| compound | symmetry | method | remark | highest Γ-point phonon frequency [1/cm] |
|---|---|---|---|---|
| FeSbS | #14 | DFT (r2SCAN) | without LO-TO splitting | 415 |